| Formula | Symmetry | Theory | Formation enthalpy [eV per atom] |
|---|---|---|---|
| Ba2Ag2ThTe5 | C2/m | r2SCAN+rVV10 | -1.33 |
| hafnium disulfide (HfS2) | R-3m | HSE06+D3 | -1.76 |